[r2SCAN] InGaZnO4 quenched into the amorphous state at 270 K ps⁻¹, O atom (bonded to 2 In and 1 Ga; 3.46 Å from the defect) at an O vacancy holding one H (charge -1; as H on metal; the missing O was bonded to 1 In and 3 Zn; nearest metals In at 1.6 Å, In at 1.8 Å, Zn at 2.0 Å, Zn at 3.6 Å and In at 3.9 Å) (remark: not checked against measurements; a learned potential made the glass; metals trap two of the electrons, and in HSE06 such forms are almost never as stable as charge +1; includes a lasting rearrangement of the glass; without the cell's charged background, about 0.2 eV higher per unit of positive charge; with the core hole its sign may differ): initial-state O 1s binding-energy shift (relative to its element's mean in the defect-free film) = 0.15 eV, initial-state O 1s binding-energy shift (relative to the same atom without the defect) = 0.01 eV
[PBE0-D3(BJ)//ωB97X-D3(BJ)] dissociative ionization of gas-phase AlCl(NCO) by electron impact to give Al(NCO)⁺ + Cl + 2e⁻ (remark: not checked against measurements): thermochemical threshold energy at 0 K = 12.19 eV
[TASK on r²SCAN geometries] diamond-cubic Ge (Fd-3m) with 3.12% of its atoms replaced by Tl (1.4×10²¹ cm⁻³), periodic charge-neutral doping, pristine r2SCAN lattice constants, SOC not included, using the L-valley conduction band edge (remark: not checked against measurements): shift of the valence band edge on doping (aligned at the host's cores) = 0.295 eV, spectral weight kept by the valence band edge = 88 %, share of the valence band edge on Tl = 6.7 %, shift of the conduction band edge on doping (aligned at the host's cores) = 0.104 eV, spectral weight kept by the conduction band edge = 92 %, share of the conduction band edge on Tl = 2.1 %
[HISS + one-dimensional multiphonon theory with HSE06 coupling] bixbyite In2O3 [Ia-3], P on O's site, net spin 1 μB at charge +2 and 0 μB at charge +1 (remark: it has rearranged away from the named sites; one charge is never the lowest (negative U); other routes probably dominate; such values missed their lab check badly, and real capture can be far faster): direct multiphonon capture cross-section at 300 K (electron capture at charge +2) = 1.3e-15 cm²
[transition-state theory on HSE06-D3(BJ)//r²SCAN+rVV10 (no better than guessing on published processes)] hydrogen-terminated silicon (100) (2×1, one hydrogen per dimer atom) compared to amorphous SiO2 with 4.1 OH groups per square nanometer, initial uptake of methoxo(methyl)bis(methylcyclopentadienyl)hafnium with no inhibitor, precursor pressure at the surface 10 Pa (remark: r2SCAN+rVV10 missed its lab check on sticking probabilities; first steps on ideal surfaces, not a film's selectivity; one patch of a glass that a learned potential made; the reference surface relaxed to a lower form; the slab has a lower form; this approach missed its lab check on selectivity; uptake on H-terminated Si may be too low): log10 of the uptake rate on H-terminated Si over that on SiO2 (150 °C) = -11.8, log10 of the uptake rate on H-terminated Si over that on SiO2 (250 °C) = -10.3, log10 of the uptake rate on H-terminated Si over that on SiO2 (350 °C) = -8.5
[rev-vdW-DF2] the reaction CH3C(CH)CHC(CH3)CH2O* + O* → CH3C(C)CHC(CH3)CH2O* + OH* on Ru(10-11): C-H distance in the transition state (breaking bond) = 1.37 Å, H-O distance in the transition state (forming bond) = 1.34 Å, magnitude of the transition state's imaginary frequency (rigid slab) = 1560 cm-1, net Bader charge on the adsorbate in the transition state = -1.73 e, zero-point correction to the forward barrier = -0.15 eV
[HSE06 + transition-state theory with a kT/h prefactor] an O vacancy near the interface of Hf0.5Zr0.5O2/SiO2 on Si(001), 0.1 Å into the amorphous SiO2 from interface 2, the first interface of SiO2 with Hf0.5Zr0.5O2, total charge 0, reaction: the O vacancy + H2 → 2 H on its cations (remark: one path at one site in one model; not checked against measurements): log10 of the zero-point-corrected forward rate per second (at 125 °C) = 8.3, log10 of the zero-point-corrected forward rate per second (at 400 °C) = 10.4, log10 of the zero-point-corrected reverse rate per second (at 125 °C) = -19.0, log10 of the zero-point-corrected reverse rate per second (at 400 °C) = -5.7
[HSE06 + Boltzmann transport with a constant mean free path] CaRh2P2 [I4/mmm], r2SCAN structure (remark: the same calculation in r2SCAN missed its lab check; so anisotropic that a polycrystal's value can lie far from the mean): ordinary weak-field Hall coefficient at 295 K (negative if electron-like) (field along a) = 0.384 ×10⁻¹⁰ m³/C, ordinary weak-field Hall coefficient at 295 K (negative if electron-like) (field along c) = 1.95 ×10⁻¹⁰ m³/C, ordinary weak-field Hall coefficient at 295 K (negative if electron-like) (averaged over directions) = 0.905 ×10⁻¹⁰ m³/C
[PBEsol (partly with r²SCAN force constants) + T-matrix and Boltzmann transport] monoclinic hafnium oxide [No. 14], Hf-site Mg, charge state -2, free-carrier scattering neglected, defect concentration 1 × 10²⁰ cm⁻³, directionally averaged (remark: the same calculation in r2SCAN missed its lab check on dopants that give free carriers; the host's anharmonic force constants fit less well than usual): lattice thermal conductivity at 300 K (with only the defect's mass change) = 12.3 W/(m K)
[r2SCAN] alpha-quartz SiO2 [P3221], interstitial Ag, in its lowest form at each charge (remark: not checked against measurements): relaxation volume (charge +1, Fermi level at the valence band top) = 18.7 Å³, relaxation volume (charge +1, Fermi level at the conduction band bottom) = 33.6 Å³, slope of the formation energy with tensile biaxial strain in the (001) plane (charge +1, Fermi level at the valence band top) = -95 meV/%, slope of the formation energy with tensile strain under uniaxial stress along [100] (charge +1, Fermi level at the valence band top, minimum over orientations) = -57 meV/%, slope of the formation energy with tensile strain under uniaxial stress along [100] (charge +1, Fermi level at the valence band top, maximum over orientations) = -5 meV/%
[r²SCAN+rVV10] H2S adsorption on fluorinated bixbyite Y2O3(111), bridging F coverage 3.1 nm⁻², molecularly adsorbed at 0.52 per nm² (remark: at best metastable, as a reacted form is lower in r2SCAN+rVV10): deformation energy of the surface = 0.06 eV, deformation energy of the adsorbate = 0.01 eV, interaction energy of the deformed adsorbate and surface = -0.76 eV, nonlocal dispersion term of the adsorption energy = -0.14 eV, zero-point energy change on adsorption = 0.06 eV, highest harmonic wavenumber of the adsorbate = 2518 cm-1
[r2SCAN] amorphous In-Ga-O with In:Ga = 1:1, O atom (neighbours Ga at 1.84 Å (which has 4 O), Ga at 1.90 Å (5 O), In at 2.19 Å (4 O); 3.21 Å from the defect) at an O vacancy holding one H (charge 0; as H on metal; the missing O was bonded to 3 In; nearest metals In at 1.9 Å, In at 2.1 Å, Ga at 3.2 Å, In at 3.3 Å and In at 3.5 Å) (remark: a learned potential made the glass; it may ionize in a larger cell; this form is never the stable one in HSE06): net s spin on the atom (in its PAW sphere) = 0.011 electrons, net p spin on the atom (in its PAW sphere) = 0.064 electrons